optB88-vdW//rev-vdW-DF2 gives the reaction HCOOH* → HCO* + OH* on Ru(0001) precovered with 1.3 (EtCp) per nm² (surface cell area 1.59 nm²) (remark: the same calculation in rev-vdW-DF2 missed its lab check on clean surfaces' barriers) an activation barrier relative to the adsorbed reactant of 0.17 eV.

optB88-vdW//rev-vdW-DF2 gives CH<sub>3</sub>CH(CH<sub>2</sub>)OH(a) → CH<sub>2</sub>CH(CH<sub>2</sub>)OH(a) + H(a) on the Ir(111) facet (remark: the same calculation in rev-vdW-DF2 missed its lab check) an activation barrier relative to the adsorbed reactant of 0.69 eV.

optB88-vdW//rev-vdW-DF2 predicts that the reaction Al(EtCp)I* → Al(EtCp)* + I* on Al/Co-terminated CoAl(110) (remark: the same calculation in rev-vdW-DF2 missed its lab check; an earlier saddle may be higher) has an activation barrier relative to the adsorbed reactant of 0.53 eV.

RPBE//rev-vdW-DF2 gives iodine transfer from adsorbed SiI<sub>2</sub>N(C(CH<sub>3</sub>)(NCH<sub>3</sub>))(CH<sub>3</sub>) to the Ni/Si-terminated NiSi(111) surface leaving adsorbed SiIN(C(CH<sub>3</sub>)(NCH<sub>3</sub>))(CH<sub>3</sub>) an activation barrier relative to the adsorbed reactant of 0.14 eV.

optB88-vdW//rev-vdW-DF2 predicts that the formation of AlH* and N(CH<sub>3</sub>)<sub>2</sub>* from AlH(N(CH<sub>3</sub>)<sub>2</sub>)* on the Al<sub>3</sub>Ti(110) surface terminated by Al atoms (remark: the same calculation in rev-vdW-DF2 missed its lab check) has an activation barrier relative to the adsorbed reactant of 0.84 eV.

optB88-vdW//rev-vdW-DF2 predicts that cyclo[CH<sub>2</sub>CHCHCHCHCH]* → C<sub>6</sub>H<sub>6</sub>* + H* on Mo(321) (remark: the same calculation in rev-vdW-DF2 missed its lab check) has an activation barrier relative to the adsorbed reactant of 0.26 eV.

optB88-vdW//rev-vdW-DF2 gives the reaction Al(EtCp)(CH3)* → Al(CH3)* + (EtCp)* on Al/Ir-terminated IrAl(110) (remark: the same calculation in rev-vdW-DF2 missed its lab check) an activation barrier relative to the adsorbed reactant of 0.24 eV.

r2SCAN+rVV10//rev-vdW-DF2 gives N(CH<sub>3</sub>)<sub>2</sub> ligand dissociation on Al/Sc-terminated Al<sub>3</sub>Sc(111) (Al(N(CH<sub>3</sub>)<sub>2</sub>)I* → AlI* + N(CH<sub>3</sub>)<sub>2</sub>*) (remark: the same calculation in rev-vdW-DF2 missed its lab check) an activation barrier relative to the adsorbed reactant of 0.76 eV.

r2SCAN+rVV10//rev-vdW-DF2 gives the reaction AlH3(N(CH3)3)* → AlH3* + N(CH3)3* on Al/Ni-terminated NiAl(110) precovered with 12.8 Al per nm² (0.94 nm² cell) (remark: the same calculation in rev-vdW-DF2 missed its lab check on clean surfaces' barriers; only an estimate, as no saddle converged) an activation barrier relative to the adsorbed reactant of 0.82 eV and an E<sub>a</sub>,app (from the gas-phase reactant) of -0.42 eV.

RPBE//rev-vdW-DF2 predicts that the reaction Mo((CH3)3CNH)((CH3)3CN)(NH3)* → Mo((CH3)3CNH)((CH3)3CN)(NH2)* + H* on Mo/N-terminated β-Mo2N(001) (remark: the program warned about an electronic state; the barrier may be too low, as DFT didn't follow the whole path) has an activation barrier relative to the adsorbed reactant of 0.84 eV.

RPBE//rev-vdW-DF2 gives the reaction Al(CH3)F2* → Al(CH3)F* + F* on W(110) an activation barrier relative to the adsorbed reactant of 0.57 eV and an E<sub>a</sub>,app (from the gas-phase reactant) of -0.55 eV.

optB88-vdW//rev-vdW-DF2 predicts that the reaction C6H6* → cyclo[CCHCHCHCHCH]* + H* on Ni(111) (remark: the same calculation in rev-vdW-DF2 missed its lab check) has an activation barrier relative to the adsorbed reactant of 1.35 eV and an E<sub>a</sub>,app (from the gas-phase reactant) of -0.28 eV.

optB88-vdW//rev-vdW-DF2 predicts that the reaction chain-C6* → CCCC* + C2* on Si-terminated C54-TiSi2(111) (chain-C6: a chain of bare carbon atoms) (remark: the same calculation in rev-vdW-DF2 missed its lab check; the surface itself rearranges) has an activation barrier relative to the adsorbed reactant of 0.88 eV.

r2SCAN+rVV10//rev-vdW-DF2 predicts that the dissociation step *Ti(CH<sub>3</sub>)(NH)Cl<sub>3</sub> → *Ti(NH)Cl<sub>3</sub> + *CH<sub>3</sub> on the (100) facet of TiN terminated by both N and Ti (remark: the same calculation in rev-vdW-DF2 missed its lab check) has an activation barrier relative to the adsorbed reactant of 1.08 eV.

r2SCAN+rVV10//rev-vdW-DF2 gives loss of one Cl atom from adsorbed SiHCl<sub>3</sub> to the surface, forming SiHCl<sub>2</sub>* and Cl*, on Si-terminated CoSi<sub>2</sub>(111) (remark: the same calculation in rev-vdW-DF2 missed its lab check) an activation barrier relative to the adsorbed reactant of 1.00 eV and an E<sub>a</sub>,app (from the gas-phase reactant) of 0.59 eV.

rev-vdW-DF2 gives CHCHCO(a) → CHCHC(a) + O(a) on the Rh(211) facet (remark: this method missed its lab check) an activation barrier relative to the adsorbed reactant of 0.88 eV.

RPBE//rev-vdW-DF2 predicts that Al(C<sub>2</sub>H<sub>5</sub>)<sub>3</sub>(a) → Al(C<sub>2</sub>H<sub>5</sub>)<sub>2</sub>(a) + C<sub>2</sub>H<sub>5</sub>(a) at the Al-terminated Al<sub>3</sub>Ta(110) surface (remark: it probably has a faster way to split; an earlier saddle may be higher; the top lies below the separated reactants or products) has an activation barrier relative to the adsorbed reactant of -0.05 eV and an E<sub>a</sub>,app (from the gas-phase reactant) of -0.10 eV.

optB88-vdW//rev-vdW-DF2 gives the reaction HCl* → Cl* + H* on Si-terminated tetragonal MoSi2(112) precovered with 8.1 Cl per nm² (surface cell area 1.24 nm²) (remark: the same calculation in rev-vdW-DF2 missed its lab check on clean surfaces' barriers; the surface itself rearranges; the layer rearranges into a lower form than its reference; the layer has a lower arrangement that the search missed; counts from the reactant's rearranged layer; the top may be too high, as its layer is in a higher form than the reactant's; may include a further rebuilding of the surface) an activation barrier relative to the adsorbed reactant of 1.03 eV.

optB88-vdW//rev-vdW-DF2 predicts that Ni(CH<sub>2</sub>CHCH<sub>2</sub>)(CH<sub>2</sub>CHCH)(a) → Ni(CH<sub>2</sub>CHCH<sub>2</sub>)(a) + CH<sub>2</sub>CHCH(a) at the Si-terminated NiSi<sub>2</sub>(111) surface (remark: the same calculation in rev-vdW-DF2 missed its lab check) has an activation barrier relative to the adsorbed reactant of 0.20 eV.

r2SCAN+rVV10//rev-vdW-DF2 predicts that Al(N(CH<sub>3</sub>)<sub>2</sub>)2I* → Al(N(CH<sub>3</sub>)<sub>2</sub>)2* + I* on the Al-terminated θ-CuAl<sub>2</sub>(001) surface (remark: the same calculation in rev-vdW-DF2 missed its lab check) has an activation barrier relative to the adsorbed reactant of 0.83 eV and an E<sub>a</sub>,app (from the gas-phase reactant) of -2.27 eV.

optB88-vdW//rev-vdW-DF2 gives the reaction MoH2(Cp)* → MoH2* + (Cp)* on Si-terminated Mo3Si(110) (remark: the same calculation in rev-vdW-DF2 missed its lab check) an activation barrier relative to the adsorbed reactant of 2.27 eV.